Formula  Space group  System  Theory  Remark  Highest Γ-point phonon frequency [1/cm]
Nb4CN  P-3m1  -  DFT-PBEsol  without LO-TO splitting  636
α-boron  R-3m  -  DFT-r2SCAN  without LO-TO splitting  1191
Ag2HgSnS2Se2  Fmm2  -1.2% biaxial strain in the (001) plane  DFT-PBEsol  without LO-TO splitting  310
Ga4In2PSb5  P3m1  -2.4% biaxial strain in the (11-20) plane  DFT-PBEsol  without LO-TO splitting  345